Simulation summary

r²SCAN gives a Zn atom (with a share of the trapped electrons; neighbours O at 2.10, 2.12, 2.15 and 2.20 Å; nearest metal In at 2.86 Å; 2.15 Å from the defect) at an O vacancy holding one H (charge -1; as H on metal; the missing O was bonded to 1 In, 1 Ga and 1 Zn; nearest metals In at 1.9 Å, Ga at 2.1 Å, Zn at 2.1 Å, Ga at 2.8 Å and Ga at 3.2 Å) in non-crystalline InGaZnO4 (remark: such values missed their lab check; a learned potential made the glass; it may ionize in a larger cell; metals trap two of the electrons, and in HSE06 such forms are almost never as stable as charge +1) a quadrupole coupling C_Q of ⁶⁷Zn of 13.2 MHz and a field-gradient asymmetry η of 0.23.

r2SCAN+rVV10 predicts that the band of the O-H stretch of hydrogen-bonded OH bonded to Si (2 modes per cell) at the reacting site after the step O-H* + Si(nPr)(OMe)3 → O-Si(nPr)(OMe)2* + MeOH on a-SiO2 surface at a coverage of 4.1 OH/nm² (simulation cell of 1.5 nm²) (remark: not checked against measurements; one small patch, and a learned potential made the glass; the product may have lower forms) has an infrared intensity (per cell, field normal to the surface) of 400 km/mol.

GGA-PBEsol predicts that diffusion of interstitial Fe in m-hafnia (path: the lowest for long-range travel, charge +3) (remark: a change of spin could lower the barrier; not checked against measurements) has a migration barrier of 3.24 eV.

optB88-vdW//rev-vdW-DF2 predicts that the reaction cyclo[C(CH(CH3)2)CHCHC(CH3)(O)CHCH]* + O* → cyclo[C(CH(CH3)2)CHCC(CH3)(O)CHCH]* + OH* on Ru(10-15) (remark: not checked against measurements) has a reaction energy (each species adsorbed separately) of 0.35 eV.